Calculated properties

Task: estimate the DFT (r2SCAN) result for silver scandium indium telluride (Ag₃ScIn₂Te₆) (C2).
Answer: formation energy -0.51 eV/atom

Q: What does DFT (r2SCAN) give for ordered Sn₀.₅Si₀.₅O₂ (C222₁)?
A: The shear modulus (Hill average) is 16.98 GPa, the Young's modulus (Hill average) is 35.57 GPa, the longitudinal speed of sound in a polycrystal is 3.138 km/s, the transverse speed of sound in a polycrystal is 2.163 km/s and the elastic Debye temperature is 277.7 K.

Task: estimate the HSE03+SOC result for HfV₂Ga₄ intermetallic (I4/mmm).
Answer: volume 15.2 Å³/atom

Task: estimate the DFT (r2SCAN) result for barium cadmium oxide (BaCd₂O₃) (P3̄m1).
Answer: formation energy -1.70 eV/atom

Task: estimate the DD-RSH-CAM+SOC result for O8 Pb1 Se2 Tl2 (R3̄m).
Answer: calculated band gap 5.93 eV

Task: estimate the DFT (r2SCAN) result for yttrium selenide (Y₂Se₃) (C2/c).
Answer: lattice constant a 7.191 Å, lattice constant b 12.13 Å, lattice constant c 7.051 Å, density 4.759 g/cm³, mean distance to the nearest neighbour 2.828 Å and β of the conventional cell 109.7 °
In experiments on Y2Se3 (Fddd), the density is 5.13 g/cm³.

Task: estimate the DFT (LDA) result for Pd₂Au₂Zn intermetallic (I4/mmm).
Answer: calculated band gap 0.00 eV

Q: What does DFT (r2SCAN) give for L12 Ni₃Co ((001) biaxial strain, ε∥ = +2.4%, ε⊥ = 0)?
A: The longest distance from Co to its first shell of neighbours is 2.526 Å.

Q: What does DFT-PBEsol give for InAl3P2Sb2 (Cmm2)?
A: The transverse speed of sound in a polycrystal is 2.823 km/s and the elastic Debye temperature is 317.8 K.

Task: estimate the DFT (r2SCAN) result for hafnium niobium carbide (HfNbC₂) (R3̄m) (+1% (112̄0) biaxial strain).
Answer: resistivity at 300 K 24.3 μΩ cm

Q: What does DFT (r2SCAN) give for Pd2CuSn4 (R-3m)?
A: The lattice constant a is 4.304 Å, the lattice constant c is 27.21 Å, the density is 8.573 g/cm³, the mean distance to the nearest neighbour is 2.674 Å, the shortest distance from Sn to its first shell of neighbours is 2.688 Å and the longest distance from Sn to its first shell of neighbours is 3.436 Å.

Task: estimate the vdW-DF2 result for NiAu₂CuSn₂ intermetallic (Immm) (uniaxial ε_[001] = +2.25%, ε⊥ = 0).
Answer: density of states within about 0.2 eV of the Fermi level 0.575 states/eV per atom

Task: estimate the mBJ result for Ca1 N1 O2 Ta1 (P4mm).
Answer: electron effective mass 0.72 m_e

Q: What does HISS give for AgCuAl₂ intermetallic (R3m)?
A: The calculated band gap is 0.00 eV.

Q: What does AM05 give for Ti₄RhPd intermetallic (P4/mmm)?
A: The density of states within about 0.2 eV of the Fermi level is 0.701 states/eV per atom.

Task: estimate the r²SCAN+D3(BJ)-ATM result for scandium yttrium aluminum oxide (ScY₂AlO₆) (C2/m).
Answer: hole mass (harmonic mean over directions) 1.076 m_e

Task: estimate the GFN1-xTB (tight binding) result for B2NAs (I-42d).
Answer: volume 9.2 Å³/atom

Task: estimate the DFT-PBEsol result for HP-Bi₂O₃ (P31c) (+0.8% (0001) biaxial strain).
Answer: calculated smallest direct gap 1.538 eV
Measurements on unstrained Bi2O3 (β, tetragonal, P-421c) find a band gap of 2.58 eV.

Q: What does PET-OMat-S (machine-learned potential) give for Ta₃NbV₆Al₂ intermetallic (R3m)?
A: The formation energy is -0.15 eV/atom.

Task: estimate the hybrid DFT (HSE06) result for Sc₃CoPd₂ intermetallic (P4/mmm).
Answer: magnetic moment 0.15 μB/atom

Q: What does rVV10 give for W3MoSe2Te6 (P3m1) (+1.2% uniaxial strain along [1-100])?
A: The lowest optical phonon at the zone centre (negative if imaginary) is 14.61 cm⁻¹.

Q: What does HSE06+BSE give for C1 N2 O2 Y2 (P3̄m1) (same cell size and shape as Lu₂CN₂O₂)?
A: The binding energy of the lowest direct exciton is 0.710 eV and the refractive index at 589 nm with excitons is 2.108.

Q: What does DFT-PBEsol give for gallium nitride (GaN) (P4₂/mnm)?
A: The lowest optical phonon at the zone centre (negative if imaginary) is 76.78 cm⁻¹, the mean lattice thermal conductivity at 300 K is 138.7 W/(m K), the lattice thermal conductivity across the c axis at 300 K is 125.1 W/(m K), the lattice thermal conductivity along the c axis at 300 K is 165.7 W/(m K) and the mean lattice thermal conductivity at 300 K with a single isotope of each element is 149.3 W/(m K).
Experimentally, GaN (P63mc) has a thermal conductivity of 2 W/(cm K) (single crystal, 1e+18 carriers per cm³, in the basal plane, 298 K, n-type, laser flash) and a thermal conductivity of 200 W/(m K) (along c). Experimentally, GaN (phase not stated) has a thermal conductivity of 2.3 W/(cm K) (single crystal, freestanding bulk, low dislocation density).

Q: What does hybrid DFT (HSE06) give for Cu1 La3 Se7 Si1 (P6₃)?
A: The calculated band gap is 2.29 eV.